Mg7Sb (P-6m2) was studied in r2SCAN, where its DOS within ~0.2 eV of E_F equals 0.317 states/eV per atom. Within LDA, Zn2NiSr (R3m, No. 160) is found to have a DOS within ~0.2 eV of E_F of 0.552 states/eV per atom and an average v_F of 5.597 10⁵ m/s.